Calculated properties

## gas-phase abstraction pathway from VCl4 + CH3 to VCl3 + CH3Cl
ωB97X-D3(BJ) results
bond length r(V–Cl) (reactant 1, reacting bond): 2.12 angstrom
Mayer bond order in reactant 1 of the V–Cl bond involved in the reaction: 1.20
q(V) (Hirshfeld, reactant 1): 0.34 e

## dissociation of adsorbed O3 into adsorbed O2 and O on the Ru(0001) surface precovered with 1.9 MeCp ligands per nm², supercell area of 1.59 nm²
RPBE//rev-vdW-DF2 results
remark: an adsorbed state may be short-lived; no saddle, as the path falls straight to the products; a reactant or product has no intact minimum
highest energy on the proposed pathway, referenced to products adsorbed on separate slabs: 2.91 eV

## hydroxylated monoclinic HfO2(-111), with 2.3 terminal OH and 2.3 bridging OH per nm², band of the Mo-O stretch of O bonded to two Hf and Mo (mixed with the symmetric Hf-O stretch of O bonded to two Hf and Mo; one mode per cell) at the reacting site before the step O-MoF5* + H2O → O-MoF4(OH)* + HF (earlier: MoF6 binds at O-H and loses F as HF), 1.3 nm² cell
DFT (PBEsol) results
remark: such values missed their lab check in r2SCAN+rVV10; other bonds also changed, which the equation doesn't show
harmonic wavenumber: 692 1/cm

## rhombohedral perovskite LAO, point defect Ca(La), total spin moment of 1 μB in the 0 charge state and 0 μB in the -1 charge state
HISS results
mass-weighted lattice relaxation ΔQ between the 0 and -1 charge states: 2.87 amu^½ Å
maximum displacement of any atom between the q = 0 and q = -1 geometries: 0.19 angstrom

## the reaction NH3* → NH2* + H* on Rh(111) precovered with 11.9 F per nm², 1.01 nm² cell
rev-vdW-DF2 results
remark: this method missed its lab check on clean surfaces' barriers
activation energy (E_a) relative to the adsorbed reactant state: 2.64 eV
coverage-induced shift of the transition-state energy from its clean-surface value, both relative to the gas phase: 0.06 eV

## indium gallium zinc oxide (R3m), point defect Cr(Ga)
HSE06 hybrid DFT results
remark: less sure for a partly filled d or f shell; a charge may not be stable; the host's gap may be too narrow; this method missed its lab check
E(2+/+) - E_VBM: 0.19 eV

## rearranged form of bare C54-TiSi2(001), after adsorbing 7.7 N per nm², reaction N(g) → N(surface), 1.57 nm² cell
RPBE//r2SCAN+rVV10 results
remark: not checked against measurements; a rebuilt layer, which a real surface needn't reach
mean reaction energy between zero coverage and this coverage: -6.00 eV

## V_Si close to the interface between nitrided SiO2 and the polar faces of 4H-SiC, 0.6 Å into the 4H-SiC from interface 1, the Si face, (0001), of 4H-SiC against nitrided SiO2, at a site bonded to 3 C + 1 N, Fermi level at the VBM of 4H-SiC, against Si
r2SCAN meta-GGA results
remark: one site in one model; not checked against measurements
E_f (q = -2): 10.59 eV
E_f (q = -3): 13.19 eV
E_f (q = -4): 16.13 eV

## gas-phase dissociative ionization e⁻ + Hf(CF3)(NMe2)3 → Hf(CF3)(NMe2)2 + NMe2⁺ (rearranged) + 2 e⁻
B2GP-PLYP-D3(BJ)//ωB97X-D3(BJ) results
remark: not checked against measurements
thermochemical threshold at 0 K: 10.20 eV

## amorphous In-Zn oxide (In:Zn = 1:1), In atom (bonded to 5 O and 1 H; to 6 O without the defect; 2.03 Å from the defect) at an O vacancy holding two H (charge +2; as one H on metal and a hydroxyl; the missing O was bonded to 3 In and 1 Zn; nearest metals Zn at 1.8 Å, In at 2.2 Å, In at 2.3 Å, In at 2.8 Å and In at 3.0 Å)
LAK on r2SCAN geometries results
remark: such values missed their lab check, which had only other elements; a learned potential made the glass
¹¹⁵In NQCC (C_Q): 227 MHz

## beta-Si3N4 (P63/m), B on Si's site next to Ti on Si's site, in its lowest form at each charge
HSE06 hybrid DFT results
remark: not checked against measurements
relaxation volume ΔV_rel of the 0 charge state: -0.4 Å³

## vacancy-compensated Sc-doped Hf0.75Zr0.25O2 in the antipolar Pbca structure, 12.5% Sc on cation sites, 3.12% V_O on O sites, fully relaxed, single Hf21Zr7Sc4O62 SQS
DFT (PBEsol) results
remark: not checked against measurements
shortest edge length of the pseudo-cubic unit cell: 5.009 angstrom
pseudocubic lattice parameter b_pc, with a_pc ≤ b_pc ≤ c_pc: 5.080 angstrom
longest pseudocubic axis: 5.190 angstrom

## tetragonal (P42/nmc) ZrO2 with Sc on 12.5% of the cation sites and compensating vacancies on 3.12% of the O sites, clamped to the polar phase's (111) plane at 0% biaxial strain, in its own lowest orientation, one quasi-random Zr28Sc4O62 cell
r2SCAN meta-GGA results
remark: not checked against measurements
shortest edge length of the pseudo-cubic unit cell: 5.089 angstrom
pseudocubic lattice parameter b_pc, with a_pc ≤ b_pc ≤ c_pc: 5.090 angstrom
longest pseudocubic axis: 5.187 angstrom

## MgZnO2 (Pmc21), interstitial Mo, an ordered alloy, in the growth that favours it most, with chemical potentials relative to the elements of -0.15 eV for Mo
r2SCAN with HSE06 band edges results
remark: a lower state may be missing; the host itself is unstable; the chemical potentials are unsure; an unsure finite-size correction; not checked against measurements
defect formation energy at the valence band maximum (q = +3): -1.97 eV
defect formation energy at the valence band maximum (q = +2): -0.06 eV
ΔH_f (E_F = E_VBM + E_g/2): 3.81 eV

## zinc-blende GaAs (F-43m), B on Ga's site next to O on As's site, charge 0, spin 1/2, about C3v symmetry, nucleus: O with 3 Ga at 1.99 Å, part of the defect, 3.58 Å from the atom with the most spin
HSE06 hybrid DFT results
remark: this charge is never the stable one
¹⁷O HFC principal value A_ii (lowest in magnitude): -34.8 MHz
intermediate-magnitude principal value of the ¹⁷O hyperfine tensor: -34.8 MHz
¹⁷O principal hyperfine coupling constant (largest in magnitude): -38.5 MHz
core spin-polarisation contribution to A_iso(¹⁷O): 0.01 MHz

## bare CoSi2(111), ending in a Si-Co-Si trilayer, etch step CF4(g) → CF3 (on 1 Co) + F (on 1 Si) (CF4 breaking its C-F bond), 1.10 nm² cell
r2SCAN+rVV10 results
zero-point energy change upon adsorption prior to reaction: 0.01 eV
zero-point contribution to the reaction energy, referenced to the separated reactants and taken to the product: -0.04 eV

## amorphous Ga-Zn-O with Ga:Zn = 1:2, O atom (bonded to 2 Ga and 2 Zn; 2.60 Å from the defect) at an O vacancy holding one H (charge -1; as H on metal; the missing O was bonded to 2 Ga and 1 Zn; nearest metals Zn at 1.8 Å, Ga at 1.9 Å, Ga at 2.1 Å, Zn at 2.7 Å and Ga at 3.4 Å)
r2SCAN meta-GGA results
remark: such values missed their lab check; a learned potential made the glass; metals trap two of the electrons, and in HSE06 such forms are almost never as stable as charge +1
electric quadrupole coupling constant C_Q of the O-17 nucleus: 2.78 MHz
η_Q: 0.20

## gaseous TiCl2(NEtMe), name: dichloro(ethylmethylamido)titanium
G0W0@ωB97X-D3(BJ)//ωB97X-D3(BJ) results
remark: not checked against measurements
binding energy of occupied level 13, counted from the highest, with levels of like energy grouped: 15.4 eV
binding energy of occupied level 14, counted from the highest, with levels of like energy grouped: 16.3 eV
binding energy of occupied level 15, counted from the highest, with levels of like energy grouped: 16.7 eV
binding energy of occupied level 16, counted from the highest, with levels of like energy grouped: 19.8 eV
binding energy of occupied level 17, counted from the highest, with levels of like energy grouped: 22.3 eV
binding energy of occupied level 18, counted from the highest, with levels of like energy grouped: 24.0 eV

## gas-phase abstraction reaction between Ir(Me-amd)(CO)2 and OH producing Ir(CH3NC(CH2)NCH3)(CO)2 plus H2O, Me-amd: N,N'-dimethylacetamidinate
r2SCAN-D4//ωB97X-D3(BJ) results
remark: the same calculation in ωB97M-V missed its lab check on transition metals' reaction enthalpies
heat of reaction ΔH at 298 K: -103.6 kJ mol⁻¹

## α-quartz silicon dioxide (P3221), nearest-neighbor S(O)–v(Si) pair, charge -1, spin 1/2, about C1 symmetry, nucleus: S with 1 O at 1.63 Å and 1 Si at 2.26 Å, part of the defect and with the most spin
HSE06 hybrid DFT results
remark: this charge is never the stable one; the isotropic part lacks core polarization
A_iso(³³S): 74.6 MHz
anisotropic ³³S hyperfine parameter b (A∥ = a + 2b): 64.9 MHz

## bare (100)-oriented germanium surface with asymmetric dimers in a primitive (2×2) pattern, N atom (bonded to 2 C and Hf, and to Ge of the surface; one of 2 alike) of intact adsorbed HfCp(NMe2)3, surface coverage 0.78 nm⁻²
r2SCAN on r2SCAN+rVV10 geometries results
remark: partly dissociated, with a bond stretched by over 18%
ground-state Bader charge of N: -1.25 e
Bader charge of N with the core hole (hole charge included): -1.20 e
increase in the adsorbate's Bader electron population with the core hole (an overestimate of the charge transfer): 0.32
initial-state N 1s CLS range over like atoms (max − min): 0.14 eV

## a Ga dangling bond (backed by two As and one O) near the interface of Al2O3 on cation-terminated In0.5Ga0.5As(001), 0.5 Å into the In0.5Ga0.5As from interface 1, the upper cation-terminated (001) face of In0.5Ga0.5As against Al2O3, total charge 0, reaction: among the atoms of Ga• + HCl, a step that breaks As-In, In-O, O-Al and Cl-H and forms In-O, In-Cl, Ga-H and Al-O
RPBE results
remark: one path at one site in one model; an end point may not be fully relaxed; the reactants have a lower arrangement; not checked against measurements
energy difference between final and initial states, E_f − E_i: -0.02 eV

## the gas-phase silylation SnCl2 + SiHCl3 → Sn(SiCl3)Cl + HCl
r2SCAN-D4//ωB97X-D3(BJ) results
remark: not checked against measurements
heat of reaction ΔH at 298 K: 130.1 kJ mol⁻¹

## adsorbed MeCpPtMe3 on an adsorbate-free Ti(0001) surface, intact molecule, surface coverage 0.84 nm^-2
r2SCAN+rVV10 results
remark: partly dissociated, with a bond stretched by over 18%; the slab's magnetism is unchecked; the slab's magnetism is probably much exaggerated; at best metastable, as a reacted form is lower in r2SCAN+rVV10
shortest bond from adsorbate Pt to surface Ti: 2.63 angstrom
shortest bond from adsorbate C to surface Ti: 2.26 angstrom
shortest bond from adsorbate H to surface Ti: 1.93 angstrom
largest Pt-C bond length change upon adsorption: 1.281 angstrom
largest C-H bond length change upon adsorption: 0.121 angstrom
largest C-C bond length change upon adsorption: 0.087 angstrom

## h-boron nitride, nearest-neighbor Be(B)–C(N) pair, at the measured lattice, charge +1, spin 1/2, about Cs symmetry, nucleus: N with 2 B at 1.46 Å and 1 Be at 1.67 Å, with the most spin, mean of 2 alike
HSE06 hybrid DFT results
smallest-magnitude principal value of the ¹⁴N hyperfine tensor: 4.54 MHz
nitrogen-14 hyperfine interaction tensor eigenvalue with the middle absolute value: 4.77 MHz
largest-magnitude principal value of the ¹⁴N hyperfine tensor: 74.9 MHz
core spin-polarisation contribution to the ¹⁴N Fermi contact term: -23.5 MHz

## the aqueous cleavage of the Si-N bond of SiF3-NHBH2 (a cluster model of SiBN) by F⁻, 3 further explicit waters, etchant at 1 mol/L, associative path
PBE0-D3(BJ)/SMD//B3LYP-D4 results
remark: this method missed its lab check; no saddle was found, so a constrained structure stands in for it
ΔG‡(TS1) vs. separated reactants (Si–F formation, 25 °C): 23.6 kJ mol⁻¹

## wurtzite GaN co-doped with Li (12.5% of cation sites) and Zr (25% of cation sites), fully relaxed, single Ga30Zr12Li6N48 SQS
r2SCAN+rVV10 results
remark: the same calculation in HSE06 missed its lab check
calculated VBM–CBM gap (counting any defect levels): 2.0 eV

## gas-phase dissociation ScEt3⁻ (rearranged) → ScEt2 + C2H5⁻
ωB97M-V//ωB97X-D3(BJ) results
remark: not checked against measurements
fragmentation energy at 0 K: 3.43 eV

## interstitial Si near the interface of SiO2 on Si(001) (model 3), site in a-SiO2 at 1.0 Å from interface no. 1, bound to 3 O in the +2 state and to 1 H plus 3 Si in the 0 state
HSE06 hybrid DFT results
remark: one site in one model; one charge is only metastable; includes a wider rearrangement of the stack; the defect moves or rebonds away from this site; this method missed its lab check
thermodynamic transition level ε(+1/0) relative to the valence band maximum of amorphous SiO2: 2.23 eV
thermodynamic transition level (+1/0), energy below the conduction band minimum of amorphous SiO2: 5.24 eV

## Co interstitial in a-AlN, charge q = +1, average of all cells
r2SCAN meta-GGA results
remark: a learned potential made the glass
Co Bader charge, initial configuration of migration: 0.35 e
total spin magnetic moment at the initial NEB endpoint: 2 μB
nearest-neighbor distance of Co in the initial state of migration: 1.86 angstrom
E_strain of the glass (initial state of migration): 1.48 eV

## amorphous In-Ga oxide (In:Ga = 1:2), O atom (bonded to 1 In and 2 Ga at 1.88 to 2.08 Å), defect-free, quenched sample 8
LAK on r2SCAN geometries results
remark: such values missed their lab check; a learned potential made the glass
electric quadrupole coupling constant C_Q of the O-17 nucleus: 4.44 MHz

## coherent epitaxial film of Al0.25Ga0.75N on the (0001) surface of GaN, Ga atom (bonded to 3 N at 1.88 Å; 2.0 Å from the defect's centre; 6.0 Å into the GaN from the interface at the N face (000-1) of GaN) at interstitial H (charge +1; 5.0 Å into the GaN from the interface at the Ga face (0001) of GaN) in a stack
HSE06 ΔSCF results
remark: atoms' shifts narrowly missed their lab check; one small model of the interface; the alloy is an ordered stand-in
Ga 2p binding energy shift with respect to the same atom without the defect: 1.15 eV